Simulation summary

L12 TiPd3 (Pm-3m), +3% uniaxial strain along [111] by r2SCAN (remark: without LO-TO splitting) → ω<sub>max</sub>(Γ) 224 cm⁻¹
Sr<sub>4</sub>Ba<sub>2</sub>Se<sub>3</sub>Te<sub>3</sub> (C2/m, No. 12) by PET-OMat-S (machine-learned potential) → volume per atom 37 A^3/atom
Sn<sub>2</sub>Ge<sub>4</sub>SiC (Fmm2, No. 42) by LDA → volume per atom 21 A^3/atom
CuCo<sub>4</sub>Sc<sub>5</sub> (P4/mmm, No. 123) by PET-OMat-S (machine-learned potential) → Voigt–Reuss–Hill shear modulus 49.62 GPa, E<sub>Hill</sub> 128.8 GPa, elastic stiffness constant C<sub>11</sub> 173.7 GPa, elastic stiffness constant C<sub>12</sub> 71.53 GPa, elastic stiffness constant C<sub>13</sub> 73.00 GPa, elastic stiffness constant C<sub>33</sub> 173.4 GPa